{"compound": "trigonal Hf₂Zr₃N₄", "space_group": "P3̄m1, trigonal", "method": "DFT-r2SCAN", "ΔHf [eV/atom]": -1.73}
{"compound": "orthorhombic Mg₃WN₄", "space_group": "Pmn2₁, orthorhombic", "method": "DFT-HSE06", "ΔHf [eV/atom]": -0.91}
{"compound": "trigonal BaLa₁₁", "space_group": "P3̄m1, trigonal", "method": "r2SCAN+rVV10", "ΔHf [eV/atom]": 0.02}
{"compound": "Li2BaSnTe4", "space_group": "I-42m", "method": "r2SCAN+rVV10", "ΔHf [eV/atom]": -1.06}
{"compound": "monoclinic Al₆C₅", "space_group": "C2/m, monoclinic", "method": "DFT-r2SCAN", "ΔHf [eV/atom]": -0.08}
{"compound": "CuGa3P2S2", "space_group": "P-4m2", "method": "DFT-r2SCAN", "ΔHf [eV/atom]": -0.60}
{"compound": "RbZnAlF6", "space_group": "Pnma", "method": "r2SCAN+rVV10", "ΔHf [eV/atom]": -3.37}
{"compound": "Cu10Al6TiTe16", "space_group": "I-43m", "method": "r2SCAN+rVV10", "ΔHf [eV/atom]": -0.38}